Calculated properties

According to ωB97X-D3(BJ), the gas-phase formation of RuCl3I and SiH2ClI from RuCl4 and SiH2I2 via ligand exchange has a Si–I bond length (reacting bond, second reactant) of 2.41 Å, a Si–I Mayer bond order in the second reactant (reacting bond) of 1.18 and a Hirshfeld atomic charge q(Si) in the second reactant of 0.24 e.